Computed values

## ordered GaTe₀.₅S₀.₅ [#186], +1.6% biaxial strain in the (0001) plane
PBEsol+D3(BJ) results
volume: 25 Å³/atom

## V₃NbRu₂ [#123]
DFT (PBEsol) results
intrinsic resistivity at 300 K: 45 μΩ·cm

## ScNbRh4 [F-43m]
optPBE-vdW results
near-Fermi-level density of states (DOS, window half-width ≈ 0.2 eV): 1.311 states/eV per atom
VRH shear modulus G: 84.96 GPa
Hill-averaged Young's modulus: 223.2 GPa
second-order elastic constant C11: 280.7 GPa
second-order elastic constant C12: 158.9 GPa
second-order elastic constant C44: 106.2 GPa

## SrRhNiGa₂ [#119]
LDA (VWN) results
near-Fermi-level density of states (DOS, window half-width ≈ 0.2 eV): 0.407 states/eV per atom

## AgHfPO₅ [#15]
HISS results
remark: without LO-TO splitting
highest Γ-point phonon frequency: 1127 cm-1

## InAl₅PAs₅ [#25], at 4 GPa
r2SCAN meta-GGA results
volume: 22 Å³/atom

## Os2N [P63/mmc]
DFT-LDA results
near-Fermi-level density of states (DOS, window half-width ≈ 0.2 eV): 0.650 states/eV per atom

## MgAgAl4 [C2/m]
EAM (force field) results
remark: without LO-TO splitting
highest Γ-point phonon frequency: 324 cm-1

## half-Heusler ErPtBi, on the lattice of ErPtSb
DFT (PBEsol) results
mean nearest-neighbour distance: 2.824 angstrom
average of the 4 shortest interatomic distances from the Bi site: 2.824 angstrom

## rutile niobium dioxide
AM05 results
near-Fermi-level density of states (DOS, window half-width ≈ 0.2 eV): 0.496 states/eV per atom

## Sr2Cu3Ge [R-3m], on the lattice of Sr2Pd3Ge
r2SCAN meta-GGA results
near-Fermi-level density of states (DOS, window half-width ≈ 0.2 eV): 0.400 states/eV per atom

## Ta2Si3Ge5 [R3m]
DFT-LDA results
near-Fermi-level density of states (DOS, window half-width ≈ 0.2 eV): 0.560 states/eV per atom

## LaMoN3 [Cmcm]
DFT (PBEsol) results
remark: doubtful
directional harmonic mean hole mass ⟨1/mh*⟩⁻¹: 1.166 m₀

## La₃AuZn₂ [#123]
PET-OMAD-S (machine-learned potential) results
remark: doubtful: it relaxed to a cell whose proportions differ from the given one's by over 8%
VRH shear modulus G: 13.55 GPa
Hill-averaged Young's modulus: 37.55 GPa
second-order elastic constant C11: 70.92 GPa
second-order elastic constant C12: 61.94 GPa
second-order elastic constant C13: 47.65 GPa
second-order elastic constant C33: 54.09 GPa

## SrMgZn₂ [#38]
DFT (PBEsol) results
calculated bandgap energy: 0.0 eV

## ordered Hf₀.₅Zr₀.₅Ir₂Ga [#65]
SCAN results
calculated bandgap energy: 0.0 eV